Calculated properties

La4ScMg5 (P4/mmm) / r2SCAN meta-GGA / formation energy per atom: -0.09 eV atom⁻¹
CaAcMg2 (#225) / r2SCAN meta-GGA / formation energy per atom: -0.10 eV atom⁻¹